Simulation summary

- MnP-type NiSi in Pnma, (100) surface, 7.7 Å film: GGA-PBEsol mean distance to the nearest neighbour 2.263 Å, distance between the film's outermost nuclei 6.676 Å, shortest distance between two atoms 2.226 Å
- Li6CuAl in P-6m2, lithium-site silver (site 1 of 2), 5.56% Ag-doped: r²SCAN density of states within about 0.4 eV of the Fermi level 0.343 states/eV per atom
- full-Heusler Co2ZrGa in Fm-3m, (1 1 0) face, 4.2 Å thin film: GGA-PBEsol density of states within about 0.2 eV of the Fermi level 0.668 states/eV per atom, largest spin moment on one atom 0.000 μB
- Zn3S2Se in Imm2, (1 0 0) face, 3.8 Å thin film: GGA-PBEsol ionization energy 6.0 eV
- Ga2Al3P2As3 in Cm, (010) surface, 4.0 Å film: GGA-PBEsol mean distance to the nearest neighbour 2.334 Å, distance between the film's outermost nuclei 2.640 Å, shortest distance between two atoms 2.282 Å
- HgZn2S2Se in Imm2, (1 0 0) face, 5.9 Å thin film: PBE+D4 ionization energy 5.7 eV
- GeSiCSn in P3m1: GGA-PBEsol lattice constant a 3.708 Å, lattice constant c 6.182 Å
- coesite (silica), silicon-site aluminum (site 2 of 2), sublattice concentration 1/8: GGA-PBEsol substitution energy 2.4 eV
- W2Mo3S3Se7 in Cm: optB88-vdW hole mass (harmonic mean over directions) 0.853 m_e
- LiZnP (lithium zinc phosphide), slab model of the (110) surface, ~14 Å thick, outermost Li replaced by Cu: r²SCAN electron affinity 4.1 eV
- Sn3GeO8 in R-3: HSE06@PBE calculated widest gap near the Fermi level 2.543 eV, calculated gap between filled and empty levels 2.543 eV
- Sn2CGe in R3m: PBE+D3(BJ) (remark: doubtful) mean Fermi velocity 4.640 10⁵ m/s
- WMoTe4 in P-6m2, tellurium-site antimony (next to 3 W), sublattice concentration 1/16: rev-vdW-DF2 lattice constant a 3.546 Å, lattice constant c 13.79 Å, mean distance from the doped site to its 3 nearest neighbours 2.750 Å, change in volume per atom -1.529 %
- Al2CO (aluminum monoxycarbide) in Ima2: PET-OMat-S (machine-learned potential) volume 12 Å³/atom
- ZrW2TiC4 in C2/m, (0 1 0) face, 7.8 Å thin film: GGA-PBE density of states within about 0.2 eV of the Fermi level 0.499 states/eV per atom
- FeCoNi in I4mm: GGA-PBEsol density of states within about 0.2 eV of the Fermi level 1.133 states/eV per atom, mean Fermi velocity 2.626 10⁵ m/s, spin polarisation near the Fermi level -66.39 %, shear modulus (Hill average) 80.17 GPa, Young's modulus (Hill average) 213.4 GPa, elastic constant C11 354.9 GPa; vs measured: FeCoNi (Fm-3m): Young's modulus 162 GPa (polycrystal); FeCoNi (fcc, Fm-3m): shear modulus 62.1 GPa